Computed values

When F on O's site next to La on Hf's site in monoclinic HfO2 in P21/c (charge 0, on the O site with 3 Hf at 2.04 to 2.14 Å) is calculated with r2SCAN meta-GGA (remark: such values missed their lab check), the initial-state ΔEB(O 1s), defective minus perfect crystal, for a single atom 2.2 Å from the defect centre (lower signed value of 2 site types there) is -0.20 eV, the initial-state O 1s core-level binding energy shift relative to the pristine crystal for an atom 2.2 Å from the defect center (higher value of 2 inequivalent site types at that distance) is -0.12 eV, the initial-state chemical shift of the oxygen 1s binding energy for one atom 2.4 Å from the centre of the defect, referenced to the perfect lattice is -0.38 eV, the initial-state chemical shift of the oxygen 1s binding energy for one atom 2.6 Å from the centre of the defect, referenced to the perfect lattice is -0.13 eV, the initial-state chemical shift of the oxygen 1s binding energy for one atom 3.0 Å from the centre of the defect, referenced to the perfect lattice is 0.08 eV and the initial-state chemical shift of the oxygen 1s binding energy for one atom 3.2 Å from the centre of the defect, referenced to the perfect lattice is 0.03 eV. We ran r2SCAN meta-GGA on Al on La's site next to Si on La's site in hexagonal La2O3 in P-3m1 (charge -1) (remark: such values missed their lab check) and found that its initial-state chemical shift of the oxygen 1s binding energy for one atom 1.5 Å from the centre of the defect, referenced to the perfect lattice is -0.40 eV, its initial-state ΔEB(O 1s), defective minus perfect crystal, for a single atom 2.5 Å from the defect centre (lower signed value of 2 site types there) is -0.38 eV, its initial-state O 1s core-level binding energy shift relative to the pristine crystal for an atom 2.5 Å from the defect center (higher value of 2 inequivalent site types at that distance) is 0.39 eV, its initial-state chemical shift of the oxygen 1s binding energy for one atom 2.9 Å from the centre of the defect, referenced to the perfect lattice is -0.03 eV, its initial-state chemical shift of the oxygen 1s binding energy for one atom 3.3 Å from the centre of the defect, referenced to the perfect lattice is 0.09 eV and its initial-state chemical shift of the oxygen 1s binding energy for one atom 3.4 Å from the centre of the defect, referenced to the perfect lattice is 0.37 eV. We ran r2SCAN meta-GGA on Sr on Zr's site next to Ta on Zr's site in monoclinic ZrO2 in P21/c (charge -1) (remark: such values missed their lab check) and found that its initial-state chemical shift of the oxygen 1s binding energy for one atom 3.2 Å from the centre of the defect, referenced to the perfect lattice is -0.30 eV, its initial-state chemical shift of the oxygen 1s binding energy for one atom 3.3 Å from the centre of the defect, referenced to the perfect lattice is -0.55 eV, its initial-state chemical shift of the oxygen 1s binding energy for one atom 3.4 Å from the centre of the defect, referenced to the perfect lattice is 0.04 eV, its initial-state chemical shift of the oxygen 1s binding energy for one atom 3.6 Å from the centre of the defect, referenced to the perfect lattice is -0.56 eV, its initial-state chemical shift of the oxygen 1s binding energy for one atom 3.8 Å from the centre of the defect, referenced to the perfect lattice is 0.10 eV and its initial-state chemical shift of the oxygen 1s binding energy for one atom 4.1 Å from the centre of the defect, referenced to the perfect lattice is -0.59 eV. When Ta on Hf's site next to a vacancy of Zr in HfZrO4 in Pc (polar orthorhombic phase, Hf and Zr in alternate (001) planes, charge -1) is calculated with r2SCAN meta-GGA (remark: such values missed their lab check), the mean initial-state O 1s binding energy shift of 2 atoms at 2.9 Å from the defect centre, relative to the pristine crystal is -0.12 eV, the initial-state chemical shift of the oxygen 1s binding energy for one atom 3.1 Å from the centre of the defect, referenced to the perfect lattice is -0.80 eV, the initial-state chemical shift of the oxygen 1s binding energy for one atom 3.4 Å from the centre of the defect, referenced to the perfect lattice is -0.05 eV, the initial-state chemical shift of the oxygen 1s binding energy for one atom 3.6 Å from the centre of the defect, referenced to the perfect lattice is -0.02 eV, the initial-state chemical shift of the oxygen 1s binding energy for one atom 3.7 Å from the centre of the defect, referenced to the perfect lattice is 0.04 eV and the initial-state chemical shift of the oxygen 1s binding energy for one atom 4.1 Å from the centre of the defect, referenced to the perfect lattice is -0.78 eV.